Computed values

ωB97X-D3(BJ) run on gaseous Zn(OAc)2, name: bis(acetato)zinc finished: ZPE correction = 2.807 eV
ωB97X-D3(BJ) run on gaseous W(O)Me2⁺, doublet, cation of: dimethyloxotungsten finished: ZPE correction = 1.990 eV
ωB97X-D3(BJ) run on gaseous SiMe3(Me-amd)⁺, doublet, cation of: (N,N'-dimethylacetamidinato)trimethylsilane finished: ZPE correction = 6.627 eV
ωB97X-D3(BJ) run on gaseous Sc(OH)2⁺, singlet, cation of: dihydroxoscandium finished: ZPE correction = 0.717 eV, lowest vibrational frequency in the harmonic approximation = 154 1/cm, highest harmonic frequency = 3910 1/cm
ωB97X-D3(BJ) run on gaseous Si(SiH3)F⁺, doublet, cation of: fluoro(silyl)silicon finished: ZPE correction = 0.738 eV, lowest vibrational frequency in the harmonic approximation = 93 1/cm, highest harmonic frequency = 2338 1/cm
ωB97X-D3(BJ) run on gaseous WH2⁻, sextet, anion of: tungsten dihydride finished: ZPE correction = 0.195 eV
ωB97X-D3(BJ) run on gaseous SnCl2(OEt), name: dichloro(ethoxo)tin finished: ZPE correction = 1.978 eV
ωB97X-D3(BJ) run on gaseous TiF4(PH3)⁻, doublet, in loosely held pieces, anion of: tetrafluoro(phosphine)titanium finished: ZPE correction = 0.904 eV